Relaxed structures from a DFT study of interstitial H near the interface of pseudomorphic Al0.25Ga0.75As on GaAs(001)

They can include metastable forms and reference structures, such as a clean host or a free molecule. Learned potentials proposed many of the starting structures, and made any amorphous part.

A periodic cell (Al12As96Ga84H, net moment 1 μB), relaxed in r2SCAN:
193
Lattice="11.3359 0 0 0 11.3359 0 0 0 34.0223" pbc="T T T"
As 1.418 1.406 0.7
As 7.086 1.41 0.695
As 9.927 4.248 0.692
As 4.255 4.25 0.694
As 1.417 7.079 0.697
As 7.09 7.077 0.7
As 4.258 9.915 0.692
As 9.925 9.916 0.699
Ga 0.001 2.828 2.113
Ga 5.67 2.831 2.111
Ga 2.837 5.664 2.115
Ga 8.517 5.664 2.117
Ga 0.004 8.497 2.12
Ga 5.673 8.5 2.113
Ga 2.837 11.32 2.117
Ga 8.505 11.332 2.116
As 4.257 1.406 3.523
As 9.923 1.41 3.532
As 1.413 4.249 3.527
As 7.094 4.245 3.523
As 4.253 7.087 3.527
As 9.932 7.078 3.542
As 1.422 9.905 3.543
As 7.089 9.914 3.532
Ga 2.823 2.817 4.925
Ga 8.503 2.826 4.946
Ga 5.684 5.678 4.926
Ga 8.509 8.498 4.95
Ga 5.675 11.334 4.947
Ga 0.019 5.667 4.968
Ga 2.834 8.482 4.967
Ga 0.003 11.328 4.95
As 4.273 4.228 6.307
As 1.415 1.415 6.366
As 7.096 1.405 6.367
As 9.912 4.251 6.361
As 1.458 7.043 6.409
As 7.086 7.086 6.366
As 4.249 9.925 6.361
As 9.933 9.903 6.37
Ga 2.834 0.001 7.787
Ga 5.668 2.833 7.77
Ga 11.311 2.821 7.772
Ga 8.5 5.667 7.787
Ga 0.018 8.483 7.786
Ga 5.679 8.525 7.772
Ga 8.512 11.325 7.782
Ga 2.913 5.588 7.868
H 3.981 4.515 8.903
As 4.243 1.427 9.197
As 9.908 1.416 9.207
As 1.35 4.236 9.223
As 7.074 4.258 9.197
As 9.907 7.094 9.203
As 4.265 7.15 9.223
As 1.407 9.929 9.203
As 7.085 9.929 9.207
Ga 5.658 0.011 10.617
Ga 11.329 0.007 10.625
Ga 2.817 2.842 10.617
Ga 8.489 2.843 10.617
Ga 5.658 5.684 10.617
Ga 11.304 5.683 10.636
Ga 2.818 8.533 10.636
Ga 8.494 8.508 10.626
As 1.413 1.416 12.044
As 7.077 1.424 12.037
As 4.241 4.26 12.033
As 9.904 4.251 12.047
As 1.41 7.09 12.038
As 7.084 7.087 12.044
As 4.25 9.933 12.047
As 9.913 9.924 12.04
Ga 2.828 0.006 13.465
Ga 8.495 0.006 13.454
Ga 5.658 2.843 13.451
Ga 11.331 2.834 13.457
Ga 2.829 5.672 13.456
Ga 8.495 5.672 13.465
Ga 5.666 8.506 13.457
Ga 11.33 8.506 13.457
As 4.246 1.426 14.875
As 9.912 1.421 14.873
As 1.411 4.255 14.872
As 7.076 4.253 14.875
As 4.245 7.091 14.872
As 9.915 7.09 14.876
As 1.412 9.921 14.876
As 7.081 9.924 14.873
Ga 5.664 0.005 16.288
Ga 11.33 0.003 16.288
Ga 2.828 2.84 16.292
Ga 8.495 2.837 16.291
Ga 5.661 5.672 16.288
Ga 11.332 5.671 16.289
Ga 2.829 8.505 16.293
Ga 8.498 8.507 16.292
As 1.411 1.419 17.705
As 7.079 1.418 17.707
As 4.248 4.257 17.707
As 9.916 4.255 17.705
As 1.412 7.085 17.707
As 7.079 7.086 17.705
As 4.249 9.924 17.705
As 9.917 9.923 17.707
Ga 2.83 0.003 19.121
Ga 8.498 0.003 19.123
Ga 5.664 2.837 19.122
Ga 11.332 2.836 19.122
Ga 2.83 5.67 19.124
Ga 8.498 5.671 19.121
Ga 5.664 8.505 19.122
Ga 11.333 8.504 19.122
As 4.246 1.421 20.541
As 9.914 1.421 20.542
As 1.416 4.25 20.542
As 7.084 4.251 20.541
As 4.247 7.089 20.542
As 9.914 7.088 20.541
As 1.416 9.919 20.541
As 7.084 9.918 20.542
Al 5.665 0.001 21.952
Al 11.334 0.001 21.952
Ga 2.831 2.835 21.965
Ga 8.499 2.836 21.965
Al 5.666 5.67 21.952
Al 11.333 5.669 21.952
Ga 2.832 8.504 21.965
Ga 8.499 8.503 21.965
As 1.411 1.413 23.375
As 7.079 1.413 23.375
As 4.254 4.256 23.375
As 9.922 4.256 23.375
As 1.411 7.081 23.375
As 7.079 7.081 23.375
As 4.254 9.924 23.375
As 9.922 9.923 23.375
Ga 2.833 0 24.795
Ga 8.501 0 24.794
Ga 5.667 2.834 24.794
Ga 11.335 2.834 24.794
Ga 2.833 5.668 24.794
Ga 8.501 5.668 24.795
Ga -0.001 8.502 24.794
Ga 5.667 8.502 24.794
As 4.25 1.417 26.213
As 9.917 1.417 26.213
As 1.418 4.249 26.213
As 7.086 4.248 26.213
As 4.249 7.085 26.213
As 9.918 7.085 26.214
As 1.418 9.916 26.214
As 7.086 9.917 26.213
Ga 2.834 2.833 27.635
Ga 8.502 2.833 27.636
Al 0.001 5.667 27.625
Al 5.668 5.667 27.624
Ga 2.834 8.5 27.636
Ga 8.502 8.501 27.636
Al 0 11.335 27.624
Al 5.668 11.335 27.624
As 1.414 1.411 29.046
As 7.082 1.411 29.047
As 4.256 4.253 29.045
As 9.924 4.253 29.047
As 1.415 7.078 29.047
As 7.082 7.079 29.046
As 4.256 9.921 29.047
As 9.924 9.921 29.046
Ga 0.001 2.831 30.466
Ga 5.669 2.832 30.465
Ga 2.837 5.664 30.466
Ga 8.504 5.666 30.466
Ga 0.001 8.499 30.465
Ga 5.67 8.499 30.466
Ga 2.835 11.333 30.466
Ga 8.504 11.333 30.466
As 4.252 1.415 31.884
As 9.921 1.414 31.885
As 1.421 4.245 31.885
As 7.088 4.247 31.884
As 4.254 7.082 31.885
As 9.921 7.083 31.885
As 1.42 9.915 31.885
As 7.089 9.914 31.885
Ga 2.836 2.828 33.307
Ga 8.504 2.83 33.304
Al 0.004 5.665 33.296
Al 5.673 5.665 33.299
Ga 2.836 8.497 33.304
Ga 8.505 8.498 33.307
Al 0.003 11.331 33.299
Al 5.671 11.333 33.296

A periodic cell (Al12As96Ga84H, net moment 1 μB), relaxed in r2SCAN:
193
Lattice="11.3359 0 0 0 11.3359 0 0 0 34.0223" pbc="T T T"
As 1.408 1.42 0.694
As 7.074 1.417 0.691
As 4.245 4.258 0.694
As 9.92 4.256 0.688
As 1.409 7.081 0.688
As 7.077 7.087 0.694
As 4.248 9.927 0.691
As 9.914 9.924 0.693
Ga 2.83 0.007 2.11
Ga 8.492 0.003 2.111
Ga 5.658 2.835 2.11
Ga 11.328 2.838 2.115
Ga 2.828 5.673 2.115
Ga 8.504 5.672 2.105
Ga 5.662 8.509 2.111
Ga 11.329 8.497 2.105
As 4.242 1.423 3.534
As 9.909 1.417 3.527
As 1.41 4.255 3.531
As 7.086 4.253 3.511
As 4.248 7.091 3.527
As 9.913 7.088 3.53
As 1.412 9.915 3.511
As 7.077 9.924 3.531
Ga 5.66 0.006 4.949
Ga 8.485 2.833 4.939
Ga 5.679 5.671 4.925
Ga 11.331 5.67 4.947
Ga 2.831 8.517 4.939
Ga 8.495 8.506 4.947
Ga 11.33 11.322 4.925
Ga 2.824 2.842 4.955
As 1.39 1.4 6.342
As 4.265 4.275 6.342
As 7.07 1.425 6.369
As 9.887 4.266 6.354
As 1.399 7.115 6.354
As 7.074 7.093 6.36
As 4.24 9.931 6.369
As 9.908 9.927 6.36
Ga 11.255 2.791 7.736
Ga 2.874 5.746 7.736
Ga 2.821 0.015 7.788
Ga 8.486 0 7.78
Ga 5.65 2.845 7.788
Ga 8.483 5.681 7.786
Ga 5.665 8.515 7.78
Ga 11.32 8.518 7.786
H 2.537 3.128 8.139
As 1.584 4.081 9.033
As 4.263 1.402 9.22
As 9.892 1.408 9.215
As 7.078 4.253 9.205
As 4.256 7.109 9.215
As 9.918 7.083 9.198
As 1.413 9.922 9.205
As 7.091 9.91 9.205
Ga 8.489 2.838 10.634
Ga 0.007 5.659 10.607
Ga 5.667 5.669 10.621
Ga 2.828 8.512 10.634
Ga 8.505 8.496 10.623
Ga 5.68 11.321 10.619
Ga 11.332 11.334 10.621
Ga 2.878 2.786 10.707
As 7.08 1.412 12.046
As 9.92 4.249 12.039
As 1.416 7.081 12.04
As 7.084 7.083 12.041
As 4.253 9.921 12.046
As 9.918 9.917 12.041
As 1.4 1.401 12.069
As 4.263 4.264 12.069
Ga 8.502 -0.001 13.461
Ga 5.675 2.831 13.474
Ga 11.324 2.837 13.471
Ga 2.828 5.677 13.471
Ga 8.5 5.665 13.459
Ga 0 8.501 13.46
Ga 5.666 8.499 13.461
Ga 2.834 11.326 13.474
As 4.248 1.417 14.882
As 9.914 1.415 14.883
As 7.088 4.25 14.886
As 1.414 4.251 14.88
As 4.25 7.087 14.883
As 9.917 7.084 14.874
As 1.415 9.913 14.886
As 7.084 9.917 14.876
Ga 11.335 0 16.296
Ga 2.831 2.834 16.299
Ga 8.501 2.832 16.303
Ga 5.665 5.666 16.296
Ga 11.332 5.669 16.293
Ga 2.833 8.5 16.303
Ga 8.5 8.501 16.294
Ga 5.667 11.334 16.293
As 1.413 1.416 17.713
As 7.08 1.414 17.712
As 4.249 4.252 17.713
As 9.919 4.253 17.712
As 1.412 7.081 17.713
As 7.082 7.083 17.71
As 4.251 9.921 17.712
As 9.918 9.919 17.71
Ga 2.832 0 19.128
Ga 5.664 2.833 19.128
Ga 11.334 2.835 19.129
Ga 2.83 5.667 19.129
Ga 8.499 5.668 19.127
Ga 5.666 8.502 19.127
Ga 11.333 8.502 19.127
Ga 8.499 11.334 19.127
As 4.246 1.419 20.547
As 9.914 1.419 20.545
As 1.416 4.249 20.548
As 7.084 4.249 20.545
As 4.246 7.087 20.545
As 9.914 7.087 20.546
As 1.416 9.917 20.545
As 7.084 9.917 20.546
Al 5.665 0 21.956
Al 11.333 0 21.955
Ga 2.831 2.834 21.97
Ga 8.498 2.834 21.968
Al 5.665 5.668 21.955
Al 11.332 5.669 21.956
Ga 2.831 8.502 21.968
Ga 8.499 8.502 21.969
As 1.409 1.413 23.378
As 7.077 1.413 23.378
As 4.252 4.256 23.378
As 9.919 4.256 23.377
As 1.409 7.082 23.378
As 7.077 7.081 23.378
As 4.252 9.924 23.377
As 9.92 9.924 23.378
Ga 2.83 0.001 24.796
Ga 8.498 0.001 24.796
Ga 5.664 2.835 24.796
Ga 11.332 2.835 24.796
Ga 2.83 5.669 24.796
Ga 8.498 5.669 24.796
Ga 5.664 8.503 24.796
Ga 11.332 8.503 24.796
As 4.245 1.42 26.214
As 9.913 1.42 26.214
As 1.414 4.251 26.214
As 7.082 4.251 26.214
As 4.245 7.088 26.214
As 9.913 7.088 26.214
As 1.414 9.919 26.214
As 7.082 9.919 26.214
Al 5.664 0.002 27.625
Al 11.332 0.001 27.624
Ga 2.829 2.835 27.636
Ga 8.497 2.835 27.636
Al 5.664 5.669 27.624
Al 11.332 5.67 27.625
Ga 2.829 8.504 27.636
Ga 8.498 8.503 27.636
As 1.408 1.414 29.045
As 7.076 1.415 29.046
As 4.251 4.257 29.045
As 9.918 4.257 29.046
As 1.408 7.083 29.046
As 7.076 7.082 29.046
As 4.25 9.925 29.046
As 9.918 9.925 29.045
Ga 2.828 0.002 30.465
Ga 8.497 0.002 30.464
Ga 5.663 2.837 30.465
Ga 11.33 2.835 30.463
Ga 2.83 5.67 30.463
Ga 8.496 5.67 30.465
Ga 5.663 8.504 30.464
Ga 11.331 8.504 30.465
As 4.244 1.421 31.883
As 9.913 1.42 31.883
As 1.414 4.251 31.879
As 7.08 4.253 31.884
As 4.245 7.088 31.883
As 9.913 7.088 31.882
As 1.412 9.921 31.884
As 7.08 9.92 31.881
Al 5.662 0.003 33.292
Al 11.33 0.003 33.297
Ga 2.827 2.838 33.303
Ga 8.496 2.836 33.303
Al 5.662 5.671 33.297
Al 11.333 5.668 33.289
Ga 2.829 8.505 33.303
Ga 8.496 8.505 33.302

A periodic cell (Al12As96Ga84H, charge +1), relaxed in r2SCAN:
193
Lattice="11.3359 0 0 0 11.3359 0 0 0 34.0223" pbc="T T T"
As 1.419 1.425 0.677
As 7.088 1.419 0.685
As 4.259 4.259 0.681
As 9.93 4.258 0.677
As 1.421 7.09 0.681
As 7.091 7.091 0.682
As 4.26 9.93 0.682
As 9.925 9.927 0.685
Ga 2.844 0.018 2.085
Ga 8.506 0.005 2.098
Ga 5.672 2.841 2.092
Ga 11.334 2.833 2.091
Ga 2.845 5.68 2.088
Ga 8.52 5.678 2.085
Ga 0.006 8.507 2.092
Ga 5.681 8.515 2.092
As 4.258 1.426 3.521
As 9.923 1.421 3.522
As 1.422 4.258 3.501
As 7.109 4.254 3.499
As 4.263 7.097 3.511
As 9.928 7.091 3.52
As 1.418 9.944 3.499
As 7.092 9.927 3.524
Ga 0.001 0.003 4.931
Ga 5.676 0.012 4.933
Ga 2.818 2.838 4.912
Ga 8.504 2.836 4.931
Ga 0.004 5.653 4.913
Ga 5.716 5.688 4.892
Ga 8.513 8.51 4.932
Ga 2.853 8.55 4.892
As 4.307 4.232 6.304
As 1.397 7.142 6.304
As 1.426 1.416 6.353
As 7.087 1.424 6.361
As 9.917 4.261 6.353
As 7.099 7.094 6.356
As 4.259 9.933 6.356
As 9.925 9.922 6.361
Ga 3.14 5.974 7.476
Ga 11.263 2.762 7.731
Ga 2.838 0.003 7.779
Ga 5.688 2.836 7.8
Ga 8.504 5.673 7.779
Ga 0.001 8.523 7.799
Ga 5.706 8.541 7.765
Ga 8.493 11.328 7.774
H 2.104 4.939 8.587
As 4.253 1.416 9.2
As 9.892 1.391 9.217
As 7.098 4.253 9.203
As 4.303 7.138 9.229
As 9.917 7.088 9.2
As 1.418 9.933 9.203
As 7.094 9.929 9.213
As 1.19 4.025 9.426
Ga 8.486 2.823 10.637
Ga 5.684 5.646 10.631
Ga 2.811 8.518 10.631
Ga 8.497 8.497 10.631
Ga 5.662 11.332 10.631
Ga 11.324 11.321 10.637
Ga 2.866 2.748 10.714
Ga 11.249 5.701 10.714
As 7.074 1.408 12.05
As 7.077 7.079 12.046
As 4.245 9.912 12.046
As 9.91 9.909 12.05
As 1.397 1.373 12.088
As 9.875 4.231 12.088
As 4.248 4.252 12.05
As 1.417 7.083 12.05
Ga 5.662 2.826 13.476
Ga 11.325 2.824 13.492
Ga 2.826 5.661 13.479
Ga 8.469 5.664 13.496
Ga 5.66 8.495 13.469
Ga 11.327 8.497 13.476
Ga 2.829 11.304 13.496
Ga 8.493 11.328 13.472
As 4.242 1.409 14.883
As 9.905 1.405 14.889
As 1.411 4.244 14.886
As 7.065 4.24 14.898
As 4.244 7.08 14.883
As 9.909 7.078 14.883
As 1.407 9.899 14.898
As 7.077 9.911 14.88
Ga 2.828 2.826 16.308
Ga 8.492 2.826 16.312
Ga 5.653 5.662 16.311
Ga 11.327 5.662 16.304
Ga 2.827 8.488 16.315
Ga 8.494 8.497 16.306
Ga 5.662 11.329 16.302
Ga 11.327 11.327 16.308
As 1.408 1.409 17.714
As 7.075 1.407 17.716
As 4.241 4.245 17.719
As 9.913 4.246 17.714
As 1.407 7.073 17.719
As 7.076 7.078 17.713
As 4.247 9.914 17.713
As 9.911 9.913 17.716
Ga 5.661 2.828 19.134
Ga 11.33 2.829 19.133
Ga 2.825 5.66 19.139
Ga 8.495 5.663 19.133
Ga 5.663 8.498 19.133
Ga 11.329 8.496 19.134
Ga 2.829 11.33 19.133
Ga 8.495 11.33 19.135
As 4.242 1.414 20.547
As 9.911 1.415 20.546
As 1.412 4.242 20.549
As 7.082 4.244 20.546
As 4.243 7.083 20.546
As 9.91 7.082 20.547
As 1.414 9.912 20.546
As 7.081 9.912 20.548
Ga 2.83 2.83 21.972
Ga 8.498 2.831 21.971
Al 5.664 5.665 21.956
Al 11.331 5.665 21.958
Ga 2.83 8.499 21.971
Ga 8.498 8.498 21.972
Al 5.664 11.333 21.957
Al 11.332 11.333 21.956
As 1.409 1.409 23.377
As 7.077 1.41 23.376
As 4.252 4.253 23.376
As 9.919 4.253 23.377
As 1.409 7.078 23.376
As 7.077 7.078 23.376
As 4.252 9.921 23.376
As 9.92 9.921 23.376
Ga 2.832 -0.001 24.794
Ga 8.5 -0.001 24.794
Ga 5.666 2.833 24.794
Ga 11.334 2.833 24.794
Ga 2.832 5.667 24.794
Ga 8.5 5.667 24.794
Ga 5.666 8.501 24.794
Ga 11.334 8.501 24.794
As 4.248 1.418 26.211
As 9.916 1.418 26.211
As 1.417 4.249 26.21
As 7.085 4.249 26.211
As 4.248 7.086 26.21
As 9.916 7.086 26.211
As 1.417 9.917 26.211
As 7.085 9.917 26.21
Al 0.001 0.001 27.618
Al 5.669 0.002 27.618
Ga 2.834 2.836 27.629
Ga 8.502 2.836 27.629
Al 0.001 5.669 27.618
Al 5.669 5.67 27.618
Ga 2.835 8.504 27.629
Ga 8.503 8.503 27.629
As 1.414 1.415 29.04
As 7.082 1.415 29.04
As 4.257 4.257 29.039
As 9.924 4.257 29.04
As 1.415 7.083 29.039
As 7.082 7.083 29.04
As 4.256 9.925 29.04
As 9.924 9.925 29.04
Ga 2.837 0.004 30.454
Ga 8.505 0.004 30.453
Ga 0.002 2.837 30.453
Ga 5.67 2.838 30.453
Ga 2.838 5.673 30.452
Ga 8.505 5.672 30.454
Ga 0.003 8.505 30.453
Ga 5.671 8.506 30.453
As 4.254 1.422 31.874
As 9.921 1.421 31.875
As 1.422 4.256 31.87
As 7.088 4.254 31.875
As 4.254 7.09 31.875
As 9.922 7.09 31.874
As 1.421 9.922 31.875
As 7.089 9.923 31.874
Al 0.004 0.004 33.282
Al 5.674 0.007 33.28
Ga 2.838 2.843 33.283
Ga 8.504 2.838 33.286
Al 0.008 5.673 33.278
Al 5.675 5.675 33.282
Ga 2.84 8.51 33.286
Ga 8.508 8.509 33.285

A periodic cell (Al12As96Ga84H, charge +1), relaxed in r2SCAN:
193
Lattice="11.3359 0 0 0 11.3359 0 0 0 34.0223" pbc="T T T"
As 1.42 1.407 0.685
As 7.091 1.406 0.682
As 4.256 4.248 0.684
As 9.936 4.244 0.672
As 1.419 7.077 0.688
As 7.09 7.077 0.685
As 4.26 9.904 0.672
As 9.926 9.914 0.69
Ga 0 2.825 2.094
Ga 5.673 2.827 2.085
Ga 2.839 5.661 2.094
Ga 8.53 5.666 2.078
Ga 0.005 8.495 2.103
Ga 5.675 8.5 2.094
Ga 2.835 11.307 2.078
Ga 8.507 11.329 2.1
As 4.264 1.379 3.489
As 9.927 1.409 3.521
As 7.121 4.237 3.489
As 1.413 4.252 3.518
As 4.249 7.086 3.518
As 9.926 7.078 3.526
As 1.421 9.912 3.526
As 7.09 9.91 3.521
Ga 2.787 2.75 4.862
Ga 8.512 2.823 4.934
Ga 11.318 5.644 4.944
Ga 5.751 5.712 4.862
Ga 2.856 8.518 4.942
Ga 8.506 8.499 4.937
Ga 0.001 11.33 4.938
Ga 5.677 11.324 4.934
As 4.469 4.031 6.136
As 1.369 7.131 6.345
As 1.409 1.411 6.372
As 7.116 1.385 6.356
As 9.901 4.252 6.368
As 7.089 7.091 6.372
As 4.249 9.935 6.368
As 9.911 9.925 6.359
H 3.589 4.91 7.031
Ga 2.827 0.002 7.794
Ga 5.741 2.759 7.826
Ga 11.308 2.831 7.77
Ga 8.498 5.673 7.794
Ga 5.669 8.528 7.77
Ga 11.299 8.538 7.802
Ga 8.512 11.324 7.795
Ga 2.522 5.978 8.112
As 4.239 1.42 9.213
As 9.912 1.423 9.212
As 7.08 4.261 9.213
As 9.905 7.094 9.215
As 1.407 9.932 9.215
As 7.078 9.924 9.212
As 1.354 4.224 9.265
As 4.277 7.146 9.265
Ga 5.662 0.007 10.638
Ga 11.326 0.011 10.639
Ga 8.493 2.838 10.638
Ga 8.489 8.51 10.639
Ga 2.846 2.837 10.66
Ga 5.664 5.654 10.66
Ga 11.285 5.685 10.68
Ga 2.815 8.551 10.679
As 7.078 1.422 12.049
As 9.91 9.927 12.048
As 1.408 1.424 12.052
As 9.891 4.25 12.072
As 4.242 4.258 12.068
As 1.405 7.095 12.058
As 7.076 7.092 12.052
As 4.25 9.945 12.072
Ga 2.823 0.017 13.487
Ga 8.495 0.005 13.473
Ga 5.666 2.835 13.48
Ga 11.329 2.839 13.48
Ga 2.821 5.68 13.484
Ga 8.483 5.678 13.487
Ga 5.661 8.507 13.48
Ga 11.322 8.514 13.479
As 4.244 1.427 14.892
As 9.91 1.421 14.885
As 1.408 4.257 14.888
As 7.074 4.255 14.892
As 4.242 7.093 14.888
As 9.909 7.093 14.887
As 1.408 9.926 14.887
As 7.08 9.925 14.885
Ga 5.662 0.004 16.305
Ga 11.327 0.006 16.306
Ga 2.827 2.843 16.312
Ga 8.496 2.838 16.309
Ga 5.657 5.673 16.308
Ga 11.327 5.675 16.305
Ga 2.825 8.509 16.309
Ga 8.494 8.509 16.31
As 1.409 1.42 17.715
As 7.078 1.419 17.715
As 4.245 4.258 17.719
As 9.914 4.257 17.715
As 1.409 7.088 17.715
As 7.077 7.088 17.715
As 4.247 9.925 17.715
As 9.914 9.925 17.716
Ga 2.828 0.004 19.133
Ga 8.496 0.004 19.134
Ga 5.663 2.837 19.134
Ga 11.33 2.838 19.134
Ga 2.827 5.673 19.136
Ga 8.496 5.672 19.133
Ga 5.662 8.506 19.134
Ga 11.33 8.506 19.134
As 4.244 1.421 20.547
As 9.913 1.422 20.547
As 1.414 4.251 20.548
As 7.083 4.251 20.547
As 4.244 7.09 20.548
As 9.912 7.089 20.547
As 1.415 9.919 20.547
As 7.083 9.919 20.547
Al 5.664 0.002 21.957
Al 11.332 0.002 21.957
Ga 2.83 2.836 21.971
Ga 8.498 2.836 21.971
Al 5.664 5.67 21.957
Al 11.332 5.67 21.957
Ga 2.83 8.504 21.971
Ga 8.498 8.504 21.971
As 1.41 1.413 23.377
As 7.078 1.413 23.377
As 4.253 4.256 23.377
As 9.921 4.255 23.377
As 1.41 7.081 23.377
As 7.078 7.081 23.377
As 4.253 9.924 23.377
As 9.921 9.924 23.377
Ga 2.832 -0.001 24.793
Ga 8.5 0 24.794
Ga 5.666 2.834 24.794
Ga 11.334 2.834 24.794
Ga 2.832 5.668 24.794
Ga 8.5 5.668 24.794
Ga 5.666 8.502 24.794
Ga 11.334 8.502 24.794
As 4.25 1.416 26.211
As 9.917 1.417 26.211
As 1.418 4.248 26.211
As 7.087 4.248 26.211
As 4.249 7.085 26.211
As 9.917 7.084 26.211
As 1.418 9.916 26.211
As 7.086 9.916 26.211
Ga 2.834 2.83 27.628
Ga 8.502 2.832 27.629
Al 0 5.666 27.619
Al 5.669 5.666 27.617
Ga 2.834 8.5 27.629
Ga 8.502 8.499 27.628
Al 0.001 11.334 27.618
Al 5.668 11.334 27.619
As 1.415 1.409 29.041
As 7.083 1.409 29.041
As 4.258 4.249 29.038
As 9.925 4.251 29.041
As 1.415 7.077 29.041
As 7.083 7.077 29.041
As 4.257 9.919 29.041
As 9.925 9.919 29.039
Ga 2.838 5.661 30.449
Ga 0.002 2.829 30.453
Ga 5.67 2.83 30.453
Ga 8.505 5.664 30.455
Ga 0.002 8.498 30.453
Ga 5.671 8.498 30.454
Ga 2.836 11.331 30.455
Ga 8.505 11.331 30.452
As 4.254 1.412 31.876
As 9.922 1.41 31.875
As 1.425 4.244 31.872
As 7.089 4.245 31.876
As 4.255 7.076 31.872
As 9.922 7.081 31.877
As 1.42 9.912 31.877
As 7.091 9.913 31.875
Ga 2.837 2.827 33.287
Ga 8.506 2.827 33.284
Al 0.011 5.664 33.277
Al 5.673 5.663 33.282
Ga 2.837 8.489 33.281
Ga 8.507 8.498 33.289
Al 0.002 11.329 33.284
Al 5.673 11.33 33.279

A periodic cell (Al12As96Ga84H, charge +1), relaxed in r2SCAN:
193
Lattice="11.3359 0 0 0 11.3359 0 0 0 34.0223" pbc="T T T"
As 1.415 1.403 0.68
As 7.081 1.402 0.682
As 4.25 4.243 0.676
As 9.92 4.241 0.68
As 1.417 7.068 0.676
As 7.084 7.073 0.684
As 4.255 9.91 0.684
As 9.92 9.907 0.682
Ga 5.656 2.818 2.084
Ga 11.331 2.817 2.087
Ga 2.841 5.663 2.09
Ga 8.504 5.656 2.092
Ga 5.669 8.491 2.098
Ga 11.332 8.478 2.084
Ga 2.834 11.326 2.092
Ga 8.495 11.317 2.091
As 4.249 1.404 3.52
As 9.914 1.399 3.51
As 1.417 4.24 3.501
As 7.066 4.244 3.498
As 4.254 7.075 3.522
As 9.919 7.069 3.52
As 1.421 9.889 3.498
As 7.083 9.906 3.523
Ga 2.837 2.843 4.911
Ga 8.46 2.809 4.891
Ga 0.022 5.658 4.912
Ga 5.672 5.66 4.931
Ga 2.839 8.494 4.93
Ga 8.5 8.485 4.931
Ga 5.663 11.322 4.932
Ga 11.324 11.282 4.892
As 1.443 1.355 6.304
As 9.869 4.265 6.303
As 7.077 1.403 6.355
As 4.259 4.235 6.352
As 1.414 7.081 6.352
As 7.089 7.072 6.361
As 4.251 9.91 6.361
As 9.917 9.899 6.355
Ga 11.036 2.523 7.476
Ga 2.913 5.734 7.73
Ga 5.672 2.823 7.779
Ga 8.488 5.66 7.799
Ga 0.002 8.493 7.778
Ga 5.682 8.504 7.774
Ga 2.839 11.31 7.799
Ga 8.47 11.291 7.764
H 0.738 3.551 8.59
As 4.259 1.408 9.199
As 9.873 1.358 9.229
As 7.078 4.243 9.202
As 4.283 7.104 9.217
As 9.923 7.08 9.199
As 1.422 9.899 9.202
As 7.082 9.903 9.212
As 1.65 4.471 9.426
Ga 8.492 2.85 10.63
Ga 5.69 5.672 10.636
Ga 2.851 8.51 10.636
Ga 8.514 8.5 10.63
Ga 0.029 11.313 10.63
Ga 5.679 11.334 10.63
Ga 2.928 2.795 10.714
Ga 11.31 5.748 10.713
As 1.423 1.413 12.05
As 7.099 1.416 12.045
As 9.928 4.243 12.05
As 7.102 7.087 12.049
As 4.266 9.923 12.049
As 9.932 9.919 12.045
As 4.302 4.264 12.087
As 1.444 7.121 12.087
Ga 8.516 0.001 13.468
Ga 0.014 2.834 13.479
Ga 5.707 2.832 13.496
Ga 2.852 5.672 13.491
Ga 8.514 5.67 13.475
Ga 0.011 8.527 13.495
Ga 5.683 8.504 13.471
Ga 2.849 11.334 13.475
As 4.266 1.418 14.883
As 9.931 1.417 14.882
As 1.431 4.25 14.885
As 7.113 4.254 14.898
As 4.27 7.091 14.889
As 9.932 7.088 14.883
As 1.435 9.932 14.897
As 7.1 9.92 14.88
Ga 0.013 0.008 16.31
Ga 2.849 2.833 16.308
Ga 8.524 2.833 16.315
Ga 0.013 5.67 16.304
Ga 5.684 5.67 16.307
Ga 2.849 8.505 16.311
Ga 8.514 8.503 16.305
Ga 5.682 11.335 16.301
As 1.429 1.419 17.718
As 7.097 1.414 17.713
As 4.266 4.253 17.713
As 9.938 4.254 17.718
As 1.429 7.084 17.713
As 7.098 7.085 17.716
As 4.268 9.922 17.716
As 9.933 9.921 17.712
Ga 2.847 0 19.134
Ga 0.015 2.836 19.138
Ga 5.68 2.832 19.132
Ga 2.846 5.667 19.133
Ga 8.515 5.668 19.134
Ga 0.011 8.501 19.132
Ga 5.681 8.502 19.135
Ga 8.513 11.334 19.133
As 4.261 1.419 20.546
As 9.928 1.418 20.545
As 1.433 4.249 20.549
As 7.099 4.247 20.545
As 4.26 7.086 20.546
As 9.929 7.087 20.546
As 1.431 9.915 20.545
As 7.099 9.916 20.547
Ga 2.845 2.831 21.972
Ga 8.512 2.831 21.97
Al 0.01 5.666 21.957
Al 5.678 5.665 21.956
Ga 2.844 8.499 21.97
Ga 8.512 8.499 21.971
Al 0.01 11.333 21.956
Al 5.678 11.333 21.957
As 1.422 1.409 23.375
As 7.09 1.41 23.376
As 4.265 4.253 23.376
As 9.932 4.252 23.375
As 1.422 7.078 23.376
As 7.09 7.077 23.375
As 4.264 9.92 23.375
As 9.933 9.92 23.376
Ga 0.007 2.829 24.793
Ga 5.676 2.829 24.794
Ga 2.842 5.663 24.794
Ga 8.509 5.663 24.793
Ga 0.007 8.497 24.794
Ga 5.675 8.497 24.793
Ga 2.841 11.331 24.793
Ga 8.509 11.331 24.793
As 4.256 1.413 26.21
As 9.924 1.413 26.21
As 1.425 4.244 26.21
As 7.093 4.244 26.21
As 4.257 7.081 26.21
As 9.924 7.081 26.21
As 1.425 9.912 26.21
As 7.093 9.912 26.21
Ga 2.839 2.827 27.628
Ga 8.507 2.827 27.628
Al 0.005 5.661 27.618
Al 5.673 5.661 27.617
Ga 2.839 8.495 27.628
Ga 8.507 8.495 27.628
Al 0.005 11.328 27.617
Al 5.673 11.329 27.617
As 1.417 1.405 29.038
As 7.085 1.406 29.039
As 4.259 4.248 29.039
As 9.927 4.247 29.038
As 1.418 7.074 29.039
As 7.086 7.073 29.039
As 4.259 9.915 29.039
As 9.927 9.915 29.04
Ga 0.001 2.823 30.451
Ga 5.67 2.825 30.453
Ga 2.838 5.66 30.453
Ga 8.505 5.659 30.452
Ga 0.003 8.492 30.453
Ga 5.671 8.493 30.452
Ga 2.836 11.327 30.452
Ga 8.505 11.327 30.453
As 4.252 1.408 31.874
As 9.92 1.407 31.875
As 1.418 4.24 31.87
As 7.088 4.241 31.874
As 4.253 7.077 31.875
As 9.921 7.075 31.874
As 1.42 9.909 31.874
As 7.087 9.909 31.873
Ga 2.832 2.824 33.282
Ga 8.501 2.822 33.286
Al 0.001 5.654 33.277
Al 5.671 5.658 33.281
Ga 2.836 8.493 33.286
Ga 8.501 8.49 33.285
Al -0.001 11.323 33.281
Al 5.668 11.324 33.28
